Simulation summary

Crystal; System; Theory; Remark; Transition-state level, with the zero of energy at the separated reactants [eV]; Activation barrier relative to the adsorbed state [eV]; Shift of the transition-state energy by the inhibitor, inhibited less uninhibited surface, each at its best site [eV]; ΔE_rxn (separated reactants → adsorbed products) [eV]
a-SiO2 with a surface OH coverage of 4.1 per nm²; "reaction O-H* + Ru(cymene)(chd) → O-Ru(chd)(cymene·H)* (Ru(cymene)(chd) = (1,3-cyclohexadiene)(p-cymene)ruthenium) at a full inhibitor layer of (dimethylamino)trimethylsilane (bound by SiMe3(NMe2) + H* → SiC3H9* + C2H7N; 2.8 per nm²), less one molecule per cell,, in-plane cell area 1.45 nm²"; optB88-vdW//r²SCAN+rVV10; "not checked against measurements; one patch of a glass that a learned potential made; the slab has a lower form"; 1.12; 2.32; 1.19; 0.02